Simulation summary

With PBE0-D3(BJ)//ωB97X-D3(BJ), we obtain for the gas-phase dissociation Si(OEt)2 → Si(OEt) + OEt (remark: not checked against measurements; a structure keeps a stray imaginary mode) a 0 K bond dissociation energy of 4.50 eV. With CCSD(T)//ωB97X-D3(BJ), we obtain for H atom loss from gaseous IrH(PF3) to form Ir(PF3) (remark: not checked against measurements; includes a large, rough spin-orbit shift) a 0 K bond dissociation energy of 2.83 eV. With ωB97M-V//ωB97X-D3(BJ), we obtain for the gas-phase dissociation Hf(SiMe3)Cl3 → Hf(SiMe3)Cl2 + Cl (remark: not checked against measurements) a 0 K bond dissociation energy of 5.54 eV. Calculations on the gas-phase dissociation SiF4(PMe3) → SiF4 + PMe3 with PBE0-D3(BJ)//ωB97X-D3(BJ) (remark: not checked against measurements) yield a 0 K bond dissociation energy of 0.31 eV. With CCSD(T)//ωB97X-D3(BJ), we obtain for the gas-phase dissociation ScCp → Sc + Cp (remark: not checked against measurements) a 0 K bond dissociation energy of 3.61 eV. With CCSD(T)//ωB97X-D3(BJ), we obtain for the gas-phase dissociation Ta(O)H2 → TaH2 + O (remark: not checked against measurements; some of this molecule's thresholds have a large triples correction; a ground state's spin is unsure) a 0 K bond dissociation energy of 8.60 eV. With B2GP-PLYP-D3(BJ)//ωB97X-D3(BJ), we obtain for the gas-phase dissociation ZrCl3(O2CH) → ZrCl2(O2CH) + Cl (remark: not checked against measurements) a 0 K bond dissociation energy of 4.75 eV. Calculations on the gas-phase dissociation SnMe(OH) → SnMe + OH with CCSD(T)//ωB97X-D3(BJ) (remark: not checked against measurements) yield a 0 K bond dissociation energy of 3.98 eV. Calculations on the As(NH2)2 + NH2 dissociation channel of the isolated As(NH2)3 molecule with PBE0-D3(BJ)//ωB97X-D3(BJ) (remark: not checked against measurements) yield a 0 K bond dissociation energy of 2.90 eV. With CCSD(T)//ωB97X-D3(BJ), we obtain for the gas-phase dissociation Mg(NH2)(OiPr) → Mg(OiPr) + NH2 (remark: not checked against measurements) a 0 K bond dissociation energy of 3.57 eV. With CCSD(T)//ωB97X-D3(BJ), we obtain for the gas-phase dissociation SnH2Me → SnH2 + CH3 (remark: not checked against measurements) a 0 K bond dissociation energy of 1.70 eV. Calculations on the RuCl2 + CO dissociation channel of the isolated RuCl2(CO) molecule with B2GP-PLYP-D3(BJ)//ωB97X-D3(BJ) (remark: not checked against measurements) yield a 0 K bond dissociation energy of 1.38 eV. Calculations on the gas-phase dissociation Mo(NtBu)F → Mo(NtBu) + F with r²SCAN-D4//ωB97X-D3(BJ) (remark: not checked against measurements; a ground state's spin is unsure) yield a 0 K bond dissociation energy of 6.66 eV. With B2GP-PLYP-D3(BJ)//ωB97X-D3(BJ), we obtain for the gas-phase dissociation Mo(MeCp)(CO) → Mo(CO) + MeCp (remark: not checked against measurements; a ground state's spin is unsure; spin-contaminated) a 0 K bond dissociation energy of 4.55 eV. With B2GP-PLYP-D3(BJ)//ωB97X-D3(BJ), we obtain for the gas-phase dissociation TaMe4 → TaMe3 + CH3 (remark: not checked against measurements; a structure keeps a stray imaginary mode; a ground state's spin is unsure) a 0 K bond dissociation energy of 3.04 eV. With PBE0-D3(BJ)//ωB97X-D3(BJ), we obtain for the gas-phase dissociation ZnEt2(py) → ZnEt2 + pyridine (py: pyridine) (remark: not checked against measurements) a 0 K bond dissociation energy of 0.40 eV. With r²SCAN-D4//ωB97X-D3(BJ), we obtain for the gas-phase dissociation SnCl3(NHMe) → SnCl2(NHMe) + Cl (remark: not checked against measurements) a 0 K bond dissociation energy of 3.37 eV. Calculations on O atom loss from gaseous ZrOF2 to form ZrF2 with CCSD(T)//ωB97X-D3(BJ) (remark: not checked against measurements; a ground state's spin is unsure) yield a 0 K bond dissociation energy of 7.61 eV. With B2GP-PLYP-D3(BJ)//ωB97X-D3(BJ), we obtain for the gas-phase dissociation GeMeF2 → GeF2 + CH3 (remark: not checked against measurements) a 0 K bond dissociation energy of 0.99 eV. With PBE0-D3(BJ)//ωB97X-D3(BJ), we obtain for the SnCl3 + OCH2CF3 dissociation channel of the isolated SnCl3(OCH2CF3) molecule (remark: not checked against measurements) a 0 K bond dissociation energy of 2.92 eV. With r²SCAN-D4//ωB97X-D3(BJ), we obtain for the gas-phase dissociation InH(OEt) → In(OEt) + H (remark: not checked against measurements) a 0 K bond dissociation energy of 1.02 eV. Calculations on the gas-phase dissociation tBuCHO → (CH3)3CCO + H (parent molecule: 2,2-dimethylpropanal) with PBE0-D3(BJ)//ωB97X-D3(BJ) (remark: not checked against measurements) yield a 0 K bond dissociation energy of 3.65 eV. Calculations on the gas-phase dissociation TiCp2 → TiCp + Cp with PBE0-D3(BJ)//ωB97X-D3(BJ) (remark: not checked against measurements; a ground state's spin is unsure) yield a 0 K bond dissociation energy of 4.73 eV. Calculations on F atom loss from gaseous C2F4 to form C2F3 (parent molecule: tetrafluoroethylene) with B2GP-PLYP-D3(BJ)//ωB97X-D3(BJ) (remark: not checked against measurements) yield a 0 K bond dissociation energy of 5.37 eV.